Calculated properties

KVCl3 (space group P-1)
functional: HSE06 hybrid DFT
theoretical smallest valence-to-conduction band separation at the same k-point: 4.41 eV

Co1 Fe1 H2 O4 (space group P21/c, No. 14)
functional: r2SCAN meta-GGA
total magnetic moment per atom: 0.00 Bohr magnetons per atom

Ce1 La2 O5 (space group Pnma, No. 62)
functional: HSE06 hybrid DFT
theoretical E_gap: 3.79 eV

eta-TiNi3 (space group P63/mmc)
functional: r2SCAN meta-GGA
calculated density: 8.17 g/cm³
decomposition energy ΔEd (compound minus competing phases): -98 meV per atom
E_coh: 5.13 eV atom⁻¹
total DOS at the Fermi energy: 0.17 per eV per atom